Calculated properties

1. Al3 In1 O8 Zn2 [Cm]: GGA-PBE volume 11 Å3/atom
2. Al2Si2O7, (001) film, about 9 Å thick (on the ordered crystal's own axes), with In for the outermost Al: DFT-LDA ionization energy 5.4 eV